First-principles data

- ordered In$_{0.5}$Ga$_{0.5}$S$_{0.25}$Se$_{0.75}$ (Pm, monoclinic): N12-SX theoretical direct gap E$_{g}$,dir 1.682 eV
- Sc5AgAu4 (P4/mmm): r2SCAN (remark: doubtful) electronic DOS in a window of about ±0.2 eV centered on the Fermi energy 0.684 states/eV per atom
- Ga$_{6}$CoBa (P4/mmm, tetragonal), at 10 GPa: r2SCAN a-axis length 4.152 angstrom, c 7.965 angstrom, density ρ 7.433 g/cm³, average nearest-neighbour interatomic distance 2.533 angstrom, shortest Co–neighbor distance in the first coordination shell 2.428 angstrom, largest Co–ligand distance in the first coordination shell 2.428 angstrom
- CoHfGe$_{2}$ (P4/nmm, tetragonal): SevenNet-0 (machine-learned potential) average volume per atom 16 A^3/atom
- Ag$_{2}$LaNaCl$_{6}$ (R3, rhombohedral), at 6 GPa: r2SCAN average volume per atom 23 A^3/atom
- Au$_{4}$Pt$_{4}$Zr (I4/mmm, tetragonal): PET-OMat-S (machine-learned potential) formation energy per atom -0.3 eV atom⁻¹
- MgCdCoAs2O8 (P1): PBEsol+DMFT theoretical band gap 2.6 eV
- LiGe$_{2}$ (R$\bar{3}$m, rhombohedral): PET-OMat-S (machine-learned potential) average volume per atom 20 A^3/atom
- AlHg$_{2}$CuSe$_{4}$ (I$\bar{4}$2m, tetragonal): evGW0@r²SCAN theoretical band gap 0.5 eV
- NiZrGe (P4/nmm, tetragonal), at 15 GPa: HSE06 electronic DOS in a window of about ±0.2 eV centered on the Fermi energy 0.266 states/eV per atom
- Mo$_{6}$WTa$_{2}$ (C2/m, monoclinic), +2% uniaxial strain along [001], other dimensions held: HSE06 electronic DOS in a window of about ±0.2 eV centered on the Fermi energy 0.389 states/eV per atom, E$_{strain}$ 8.476 meV/atom, uniaxial tensile stress (negative in compression) 8.424 GPa
- Ba2Bi2O5 (P21/c), at 4.5 GPa: r2SCAN average volume per atom 17 A^3/atom
- B$_{2}$AsP (P$\bar{4}$m2, tetragonal): MACE-MPA-0 (machine-learned potential) C$_{44}$ 124.8 GPa, ν$_{H}$ 0.271, Vickers hardness (empirical model) 13.51 GPa, polycrystalline P-wave velocity 8.286 km s⁻¹, transverse wave speed c$_{T}$ in a polycrystalline solid 4.641 km s⁻¹, Debye temperature from elastic wave velocities 658.5 K
- C2H8ZnN2O4Te2 (P21/c), at 8 GPa: LDA theoretical direct gap E$_{g}$,dir 2.000 eV
- ordered ZnS$_{0.6}$Se$_{0.4}$ (R3m, rhombohedral): Stillinger-Weber (force field) average volume per atom 21 A^3/atom
- Se$_{2}$S (P2$_{1}$, monoclinic), -3.6% biaxial strain in the (001) plane, other dimensions held: MN15-L harmonic mean of the directional hole effective masses 1.091 m₀
- Sr$_{4}$PBiO (I4mm, tetragonal): MACE-MPA-0+D3(BJ) (machine-learned potential) lowest zone-centre optic mode frequency (negative when imaginary) 52.16 1/cm
- SnLi$_{2}$STe$_{2}$ (P3m1, trigonal): r²SCAN-L average volume per atom 24 A^3/atom
- Sn$_{2}$PdAuNi$_{8}$ (P3m1, trigonal): r2SCAN electronic DOS in a window of about ±0.4 eV centered on the Fermi energy 1.047 states/eV per atom
- ordered In$_{0.5}$Al$_{0.5}$S$_{0.25}$Te$_{0.75}$ (P3m1, trigonal), +2% biaxial strain in the (0001) plane: rev-vdW-DF2 E$_{strain}$ 5.483 meV/atom, mean in-plane stress σ$_{∥}$ (positive = tensile) 1.370 GPa
- Ru4IrCoSi2 (P-4m2): r2SCAN (remark: doubtful) M$_{orb}$ for the most magnetic atomic species 0.067 Bohr magnetons
- Sn$_{2}$Pb$_{3}$S$_{2}$Te$_{3}$ (R3m, rhombohedral): HSE06 a-axis length 4.402 angstrom, c 54.32 angstrom, density ρ 7.138 g/cm³, average nearest-neighbour interatomic distance 3.034 angstrom
- CdMnSe2 (Cm), -1.6% biaxial strain in the (001) plane: LDA highest spin moment of any atom 4.026 Bohr magnetons
- Ba2HgSbBi (Cmc21), +0.75% biaxial strain in the (001) plane: HSE06 theoretical band gap 0.3 eV
- CuAg$_{2}$S$_{2}$ (P2$_{1}$/c, monoclinic): r2SCAN electronic DOS in a window of about ±0.2 eV centered on the Fermi energy 0.380 states/eV per atom
- PbInCo$_{2}$Ir$_{2}$Hf$_{2}$ (P$\bar{4}$m2, tetragonal): r2SCAN electronic DOS in a window of about ±0.2 eV centered on the Fermi energy 0.253 states/eV per atom, spin polarisation near the Fermi level 88.32 %, highest spin moment of any atom 1.551 Bohr magnetons
- C$_{2}$H$_{2}$Cl$_{4}$ (P2$_{1}$/c, monoclinic), at 1.5 GPa: HSE06+D3(BJ) theoretical band gap 6.5 eV
- C$_{6}$H$_{6}$In$_{2}$F$_{2}$O$_{4}$ (P$\bar{1}$, triclinic), at 1 GPa: DD-RSH-CAM theoretical band gap 5.7 eV
- TaRhCoZn (F-43m), +2.4% biaxial strain in the (110) plane: PBEsol magnetization M 0.1 Bohr magnetons per atom
- Sr4Zr3O10 (I4/mmm): HSE06 average volume per atom 15 A^3/atom
- α-strontium aluminate: TPSS optical transition energy (median) 10.92 eV
- BiAsO4 (I41/amd): PBEsol formation energy per atom -1.4 eV atom⁻¹ [experiment: BiAsO4 (phase not stated): formation enthalpy = -795.21 kJ/mol (298.15 K)]